Simulation summary

amorphous SiO2 with 4.1 OH per nm², carrying the product of O-H* + Mo(PhEt)2 → O-Mo(PhEt)(PhEt·H)*, reaction Mo(PhEt)(PhEt·H)* + H2 → MoH(PhEt)(PhEt·H)* + H* (with that H on an atom that held the fragment), 1.45 nm² cell
functional: HSE06-D3(BJ)//r²SCAN+rVV10
remark: not checked against measurements; a lower path may exist; a structure isn't fully relaxed; one patch of a glass that a learned potential made; the precursor's own reaction is doubtful; the saddle covers only part of the step; the slab has a lower form
activation barrier from the adsorbed state: 1.04 eV
ΔE‡ relative to the separated reactants: 0.94 eV

Si(100)-(2×1):F with one F per dimer atom, etch step (*Si)2(*SiF)SiF + MeOH(g) → (*Si)2(*SiF)Si(OCH3) + HF(g) (MeOH replacing F), cell area 1.18 nm²
functional: RPBE//r²SCAN+rVV10
remark: r2SCAN+rVV10 missed its lab check on barriers
activation energy from the adsorbed state: 0.90 eV
saddle-point energy relative to the separated-reactant asymptote: 0.98 eV
ΔE‡_rev (adsorbed products → TS): 0.77 eV
overall energy barrier (largest increase from any state to a subsequent one, including desorption): 0.98 eV